formula, symmetry, method, remark, formation energy [eV per atom]
Pb₂HfTiO₆, "Pmm2, orthorhombic", RPBE, doubtful: it includes the strain energy of another functional's geometry, -2.34